Computed values

With RPA@r²SCAN, we obtain for Pd4AuIn (C2/m) a heat of formation of -0.37 eV atom⁻¹.
Calculations on PtCu$_{15}$ (P-6m2, no. 187) with r2SCAN yield a mass per unit volume of 10.13 g/cm³, a mean nearest-neighbour (NN) spacing of 2.531 Å, a unit cell dimension a of 5.094 Å, a c-axis length of 8.375 Å and an average nearest-neighbor distance at the 12-coordinate Cu site of 2.552 Å.
With r2SCAN, we obtain for CsFeO6I (P312) (at 5 GPa) (remark: doubtful: two programs disagree under PBEsol) a reflectance at 589 nm of 15.99 % and an extinction coefficient k at 193 nm of 0.729.
Calculations on C$_{22}$H$_{18}$Cl$_2$N$_2$Pd (P-1, no. 2) (at 4 GPa) with r²SCAN+D3(BJ) yield a first-shell Pd bond distance (max.) of 2.004 Å and a (V − V$_0$)/V$_0$ of -15.44 %.